DFT results

Within r²SCAN, Mg3RhAu2In3 [P-62m] is found to have a Rh-4d N(EF) per eV per Rh atom of 0.47, an Au-5d N(EF) per eV per Au atom of 0.040, an In-5s N(EF) per eV per In atom of 0.064 and an In-5p N(EF) per eV per In atom of 0.36.
Within r²SCAN+rVV10, SrInAlS4 [Cmcm] is found to have a ⟨V_Bader⟩(Sr) of 18.7 Å3, a ⟨V_Bader⟩(In) of 19.3 Å3, a ⟨V_Bader⟩(Al) of 5.3 Å3 and a ⟨V_Bader⟩(S) of 34.3 Å3.
Within r²SCAN+U, Gd2ZnFeO6 [R-3] is found to have a total magnetic moment per atom of 1.80 μ_B/atom.
Within r²SCAN+rVV10, LiYPaSe4 [Imma] is found to have a total magnetic moment per atom of 0.00 μ_B/atom.
Mg6Ag5Al [Immm] was studied in r²SCAN, where its reflectivity for light of wavelength 450 nm equals 83 %, its reflectivity for light of wavelength 550 nm equals 81 %, its reflectivity for light of wavelength 633 nm equals 79 % and its reflectivity for light of wavelength 650 nm equals 78 %.
C12H12Ag2N8Zn [P-421c] was studied in r²SCAN+rVV10, where its incompressibility equals 22 GPa.
Within r²SCAN+rVV10, Mg(NH3)2Cl2 [C2/m] is found to have an electron effective mass of 0.42 mₑ.
Within r²SCAN+rVV10, C4H7LiO2 [P21/c] is found to have a B/G of 2.02, a longitudinal sound velocity of 4.17 km/s, a shear wave velocity of 2.28 km/s, a mean acoustic wave velocity of 2.54 km/s, a Debye temperature of 368 K and a theoretical minimum κL of 1.1 W/mK.
V6NiGe [Pm-3] was studied in r²SCAN, where its shear modulus of elasticity equals 97.5 GPa, its elastic modulus equals 251 GPa, its ν equals 0.29, its crystal density equals 7.03 g/cm³, its B equals 200 GPa and its universal anisotropy equals 0.13.
Within r²SCAN shifted to the HSE06 gap, CeCd(PO4)2 [I-4m2] is found to have an E_onset (direct absorption, α = 1/μm) of 3.13 eV, a theoretical absorption onset energy minus bandgap of 0.06 eV, an E_onset (direct absorption, α = 10/μm) of 3.23 eV, a direct optical absorption coefficient α at λ = 589 nm of 0.00 per μm and a photovoltaic efficiency limit of a 0.5 μm film from direct optical transitions of 3.2 %.
K2BaCdAs2 [Pmc21] was studied in r²SCAN+rVV10, where its E_hull equals 0.0 meV/atom, its cohesion energy equals 2.73 eV atom⁻¹ and its crystal density equals 4.39 g/cm³.
SrCo2P2N [I4/mmm] was studied in r²SCAN, where its unsigned quadrupole coupling constant (QCC) of N equals 2.59 MHz and its highest nuclear quadrupole resonance frequency of nitrogen equals 1.94 MHz.
Na5SnP3 [P21/c] was studied in r²SCAN shifted to the HSE06 gap, where its refractive index extrapolated to infinite wavelength equals 2.70, its high-frequency dielectric constant equals 7.26, its index of refraction at 589 nm equals 3.39, its optical birefringence (λ → ∞) equals 0.090, its Δn at 589 nm equals 0.174 and its E_onset (direct absorption, α = 1/μm) equals 1.86 eV.
Within r²SCAN, ThCr2Si2-type LaPd2As2 is found to have a shear modulus of elasticity of 40.9 GPa, an elastic modulus of 109 GPa, a ν of 0.34, a crystal density of 8.51 g/cm³, a B of 112 GPa and a universal anisotropy of 0.49.
Within r²SCAN, FeRh5In4 [P4/mmm] is found to have an EFG Vzz (Fe) of 2.70 ×10²¹ V/m² and a η of the EFG at Fe of 0.00.
Within r²SCAN+rVV10, RbPbZnBr5 [C2/c] is found to have a ⟨V_Bader⟩(Rb) of 30.1 Å3, a ⟨V_Bader⟩(Pb) of 25.6 Å3, a ⟨V_Bader⟩(Zn) of 13.9 Å3 and a ⟨V_Bader⟩(Br) of 42.0 Å3.
Ti5FeIr4 [P4/mmm] was studied in r²SCAN, where its bare Drude plasma energy equals 4.22 eV, its lowest of the three principal unscreened plasma energies equals 4.14 eV, its lowest-energy plasmon equals 13.58 eV, its fraction of incident sunlight absorbed by an opaque specimen equals 43 %, its visible light transmission (VLT) through a 10 nm film equals 16 % and its bandwidth of hyperbolic dispersion equals 0.00 eV.
Within r²SCAN, LaAuInGa [F-43m] is found to have a shear modulus of elasticity of 10.2 GPa, an elastic modulus of 29.2 GPa, a ν of 0.43, a crystal density of 9.31 g/cm³, a B of 72.2 GPa and a universal anisotropy of 0.45.
Ag6InSb [P-6m2] was studied in r²SCAN, where its position of the reflectivity dip equals 500 nm and its reflectivity at the dip equals 62 %.
Within r²SCAN, Sc5Zn2Sn [I4/mcm] is found to have a number of electrons in occupied 3d states per Sc atom of 1.9, a band center ε_3d − EF of occupied Sc states of -1.18 eV, a number of electrons in occupied 3d states per Zn atom of 9.9, a band center ε_3d − EF of occupied Zn states of -7.15 eV, a number of electrons in occupied 5s states per Sn atom of 1.4 and a band center ε_5s − EF of occupied Sn states of -7.66 eV.
Within r²SCAN+U, Sc2CrF8 [C2/m] is found to have a ⟨V_Bader⟩(Sc) of 8.1 Å3, a ⟨V_Bader⟩(Cr) of 10.9 Å3 and a ⟨V_Bader⟩(F) of 14.1 Å3.
Within r²SCAN, Ca2Pt4CuSi3 [P-4m2] is found to have a Ca-3d N(EF) per eV per Ca atom of 0.39, a Pt-5d N(EF) per eV per Pt atom of 0.39, a Cu-3d N(EF) per eV per Cu atom of 0.17 and a Si-3p N(EF) per eV per Si atom of 0.58.
Ni2IrZn6 [P-3m1] was studied in r²SCAN, where its average volume per atom equals 12.8 Å³ per atom.
Within r²SCAN+rVV10, H2S [I41/acd] is found to have an effective mass of conduction electrons within the a–b plane of 0.85 mₑ and an electron mass parallel to the c-axis of 0.54 mₑ.
Within r²SCAN, Sc2CuAg [P4/mmm] is found to have a g(EF) of 0.66 per eV per atom.
Within r²SCAN+U, TiVO4 [P21/c] is found to have an electron mass parallel to the c-axis of 0.53 mₑ and an effective electron mass in the b direction of 2.2 mₑ.
Within r²SCAN, La3Ga8 [Immm] is found to have a bulk resistivity times mean free path along the axis where the product is largest of 41.7 ×10⁻¹⁶ Ω m².
Ta2V3B6 [Cmmm] was studied in r²SCAN, where its bulk resistivity times mean free path along the axis where the product is largest equals 16.2 ×10⁻¹⁶ Ω m².
Within r²SCAN, Co3B [Cmcm] is found to have a B magnetic moment of -0.08 μB.
Within r²SCAN, MgNiGe2 [Cmcm] is found to have an imaginary part of the interband dielectric function at 0.5 eV of 46, an imaginary part of the interband dielectric function at 0.75 eV of 48, an imaginary part of the interband dielectric function at 1 eV of 51, an imaginary part of the interband dielectric function at 1.25 eV of 35, an imaginary part of the interband dielectric function at 1.5 eV of 27 and an imaginary part of the interband dielectric function at 2 eV of 22.
Pd4Au5Ga [C2/m] was studied in r²SCAN, where its number of electrons in occupied 4p states per Ga atom equals 2.1 and its band center ε_4p − EF of occupied Ga states equals -4.20 eV.
Sr6PtAg5 [Cmmm] was studied in r²SCAN, where its average Bader charge of Sr equals 1.30 e, its average Bader charge of Pt equals -1.87 e and its average Bader charge of Ag equals -1.18 e.